{"compound": "first intermediate in the aqueous cleavage of the Si-N bond of Si(OH)3-N(CH3)2 (a cluster model of SiCN) by water (helped by H3PO4)", "system": "3 further explicit waters, etchant at 1 mol/L, associative path; at this point: adduct", "method": "B3LYP-D4/C-PCM", "silicon–nitrogen separation along the bond to the leaving group [Å]": 1.989}